Calculated properties

DFT (r2SCAN) gives a neutral Zn vacancy (site 1 of 2) in Ru4Zn2GaGe (P4/mmm) (32-atom cell) a mean outward shift of the defect site's first shell of neighbours of -0.055 Å and a largest shift of a host atom of 0.055 Å.